compound & case & theory & remark & wavenumber of the soft transverse optical phonon polarised along a [cm⁻¹] & soft-mode frequency along the b axis [cm⁻¹] & soft-mode frequency (E ∥ c) [cm⁻¹] & ratio of the soft-mode dielectric strength to the ionic permittivity along a & relative weight of the soft mode in the phonon part of the permittivity (E ∥ b) & relative contribution of the soft mode to the lattice dielectric constant along c \\
\hline
Ruddlesden-Popper phase Ba₃Zr₂O₇ & (001) film at 0% biaxial strain, space group Cmcm, the ideal Ruddlesden-Popper cell's axes a ≤ b & LDA & the same calculation in r2SCAN+rVV10 missed its lab check; functionals give different space groups; r2SCAN+rVV10 missed a lab check of how strain shifts anatase's soft mode & 97 & 97 & 146 & 0.39 & 0.39 & 0.39 \\
rutile TiO₂ with 2 Ti replaced by Gd and 1 oxygen vacancy in a supercell of 12 formula units & lowest-energy config. found, stress = 0, SG P1, ideal rutile axes, a ≤ b & LDA & the same calculation in r2SCAN+rVV10 missed its lab check; the rutile cell is partly reconstructed; the rutile cell can't hold a distortion that may lower it; the cell is polar, so this may be a frozen ferroelectric's response; undoped rutile TiO2 comes out much too soft & 266 & 262 & 57 & 0.13 & 0.11 & 0.57 \\
TiO₂:In,Sb (rutile, 4 In_Ti + 4 Sb_Ti in 8 f.u.) & most stable configuration found, fully relaxed, P4̄21m symmetry, ideal rutile axes, a ≤ b & r²SCAN+rVV10 & this method missed its lab check; undoped rutile TiO2 comes out much too soft & 110 & 110 & 277 & 0.14 & 0.14 & 0.16 \\
perovskite-phase SrTiO₃ with Ba occupying 1 of the Sr sites in 4 formula units & (001) film at -2% biaxial strain, space group Cmm2, pseudocubic axes a ≤ b & r²SCAN+rVV10 & this method missed its lab check; for one orientation of the dopants; the cell is polar, so this may be a frozen ferroelectric's response; its symmetry isn't settled; r2SCAN+rVV10 missed a lab check of how strain shifts anatase's soft mode; omits the quantum motion that keeps real SrTiO3 non-polar & 146 & 144 & 17 & 0.22 & 0.25 & 0.17 \\
perovskite SrHfO3 with 2 N for O and 1 O vacancy in 8 formula units & lowest arrangement found, stress-free, space group P1, pseudocubic axes a ≤ b ≤ c & r²SCAN+rVV10 & this method missed its lab check & 253 & 198 & 251 & 0.14 & 0.17 & 0.10 \\
LaLuO₃ (perovskite) & (001) film, -3% epitaxial strain, P21/m structure, pseudocubic cell with a ≤ b & LDA & the same calculation in r2SCAN+rVV10 missed its lab check; r2SCAN+rVV10 missed a lab check of how strain shifts anatase's soft mode & 141 & 65 & 72 & 0.16 & 0.41 & 0.25 \\
perovskite CaTiO3 with 6 Y for Ca and 6 Al for Ti in 8 formula units & one quasi-random cell, stress-free, space group Pm, pseudocubic axes a ≤ b ≤ c & LDA & the same calculation in r2SCAN+rVV10 missed its lab check; the perovskite cell's tilts and polarity may come from its cation order & 211 & 230 & 244 & 0.23 & 0.15 & 0.11 \\
a (001) superlattice of rutile TiO2 and ZrO2 & 7 and 1 cation planes in turn, stress-free, space group Pmna, the ideal rutile cell's axes a ≤ b & LDA & the same calculation in r2SCAN+rVV10 missed its lab check; one mode may be slightly unstable; undoped rutile TiO2 comes out much too soft & 55 & 55 & 81 & 0.22 & 0.22 & 0.47 \\
perovskite SrTiO3 & (001) film at 0% biaxial strain, space group Cc, pseudocubic axes a ≤ b & r²SCAN+rVV10 & this method missed its lab check; functionals disagree on how polar it is; the cell is polar, so this may be a frozen ferroelectric's response; its symmetry isn't settled; r2SCAN+rVV10 missed a lab check of how strain shifts anatase's soft mode; omits the quantum motion that keeps real SrTiO3 non-polar & 22 & 22 & 19 & 0.11 & 0.15 & 0.45 \\
B1 MgO with 2 substitutional Be on the Mg sublattice per 16-formula-unit supercell & +1% biaxially strained (001) film modeled by one SQS, P1 space group, pseudocubic axes chosen so that a ≤ b & r²SCAN+rVV10 & this method missed its lab check; r2SCAN+rVV10 missed a lab check of how strain shifts anatase's soft mode & 410 & 391 & 471 & 0.10 & 0.14 & 0.12 \\
(111) SrTiO₃/BaZrO₃ perovskite SL & 3/1 periodicity in cation planes, stress-free cell, space group P1, pseudocubic frame with a ≤ b ≤ c & LDA & the same calculation in r2SCAN+rVV10 missed its lab check; functionals disagree on how polar it is; the cell is polar, so this may be a frozen ferroelectric's response; omits the quantum motion that keeps real SrTiO3 non-polar & 75 & 75 & 92 & 0.73 & 0.12 & 0.45 \\
rock-salt MgO with 2 Be for Mg in 16 formula units & one quasi-random cell, (111) film clamped to the lattice of TiN, space group P1, pseudocubic axes a ≤ b ≤ c & r²SCAN+rVV10 & this method missed its lab check; r2SCAN+rVV10 missed a lab check of how strain shifts anatase's soft mode & 418 & 395 & 390 & 0.12 & 0.12 & 0.21 \\
rutile TiO₂ with 2 Ti replaced by Al and 1 oxygen vacancy in a supercell of 8 formula units & coherent (001) epitaxy on RuO₂, most stable of the configurations tested, Cm, axes in the ideal rutile setting with a ≤ b & LDA & the same calculation in r2SCAN+rVV10 missed its lab check; r2SCAN+rVV10 missed a lab check of how strain shifts anatase's soft mode; undoped rutile TiO2 comes out much too soft & 115 & 115 & 152 & 0.12 & 0.12 & 0.54 \\
perovskite-phase SrTiO₃ with Mg occupying 1 of the Sr sites in 8 formula units & stress-free, space group Amm2, pseudocubic axes a ≤ b ≤ c & PBEsol & the same calculation in r2SCAN+rVV10 missed its lab check; the cell is polar, so this may be a frozen ferroelectric's response; omits the quantum motion that keeps real SrTiO3 non-polar & 82 & 106 & 106 & 0.44 & 0.11 & 0.11 \\
yttrium- and fluorine-doped TiO₂ anatase (1 Y in place of titanium and 1 F in place of oxygen in 8 formula units) & most favorable arrangement found, P1 symmetry, no external stress, a ≤ b in the ideal anatase frame & PBEsol & the same calculation in r2SCAN+rVV10 missed its lab check; functionals give different space groups; the cell is polar, so this may be a frozen ferroelectric's response & 128 & 28 & 255 & 0.16 & 0.66 & 0.11 \\
Ruddlesden-Popper Sr3Ti2O7 with 1 Hf for Ti in 2 formula units & stress-free, space group C2, the ideal Ruddlesden-Popper cell's axes a ≤ b & r²SCAN+rVV10 & this method missed its lab check; the cell is polar, so this may be a frozen ferroelectric's response & 63 & 63 & 214 & 0.21 & 0.19 & 0.22 \\
TiO₂ anatase & pseudomorphic (112) layer, biaxial strain ε∥ = +2%, C2/c, indexed on the ideal anatase cell with b ≥ a & LDA & the same calculation in r2SCAN+rVV10 missed its lab check; r2SCAN+rVV10 missed a lab check of how strain shifts anatase's soft mode & 233 & 233 & 335 & 0.44 & 0.44 & 0.96 \\
perovskite (SrTiO₃)_4 cell with 1 O missing and Ca occupying 1 of the Ti positions & lowest-energy config. found, stress = 0, SG Cm, pseudocubic a ≤ b ≤ c & PBEsol & the same calculation in r2SCAN+rVV10 missed its lab check; the perovskite cell is partly reconstructed; the cell is polar, so this may be a frozen ferroelectric's response; omits the quantum motion that keeps real SrTiO3 non-polar & 144 & 123 & 187 & 0.15 & 0.35 & 0.13 \\
beryllium- and fluorine-doped TiO₂ anatase (1 Be in place of titanium and 2 F in place of oxygen in 16 formula units) & most favorable arrangement found, P1 symmetry, no external stress, a ≤ b in the ideal anatase frame & LDA & the same calculation in r2SCAN+rVV10 missed its lab check; the cell is polar, so this may be a frozen ferroelectric's response & 256 & 255 & 345 & 0.11 & 0.23 & 0.19 \\
perovskite SrTiO3 with 4 Ca for Sr in 8 formula units & one quasi-random cell, stress-free, space group Pmm2, pseudocubic axes a ≤ b ≤ c & PBEsol & the same calculation in r2SCAN+rVV10 missed its lab check; the perovskite cell's tilts and polarity may come from its cation order; the cell is polar, so this may be a frozen ferroelectric's response; omits the quantum motion that keeps real SrTiO3 non-polar & 100 & 42 & 53 & 0.34 & 0.79 & 0.11 \\
anatase TiO2 with 1 N for O and 1 interstitial H in 8 formula units & lowest arrangement found, stress-free, space group Cm, the ideal anatase cell's axes a ≤ b & PBEsol & the same calculation in r2SCAN+rVV10 missed its lab check & 202 & 187 & 321 & 0.16 & 0.12 & 0.78 \\
rutile TiO₂ with 1 O replaced by N and 1 interstitial hydrogen in a supercell of 16 formula units & minimum-energy configuration among those examined, no residual stress, sp. gr. Cm, rutile parent-cell axes (a ≤ b) & PBEsol & the same calculation in r2SCAN+rVV10 missed its lab check; the rutile cell can't hold a distortion that may lower it; the cell is polar, so this may be a frozen ferroelectric's response; undoped rutile TiO2 comes out much too soft & 57 & 57 & 69 & 0.12 & 0.14 & 0.33 \\
periodically repeated stack of (100)-oriented TiO₂ and ZrO₂ layers on a common anatase lattice & 1 and 1 cation planes in turn, stress-free, space group P21/m, the ideal anatase cell's axes & r²SCAN+rVV10 & this method missed its lab check & 168 & 51 & 303 & 0.11 & 0.19 & 0.10 \\
rutile-type TiO₂ & (110) film clamped to the lattice of RuO2, space group Cmm2, the ideal rutile cell's axes a ≤ b & r²SCAN+rVV10 & this method missed its lab check; the cell is polar, so this may be a frozen ferroelectric's response; r2SCAN+rVV10 missed a lab check of how strain shifts anatase's soft mode; undoped rutile TiO2 comes out much too soft & 134 & 134 & 157 & 0.62 & 0.62 & 0.17 \\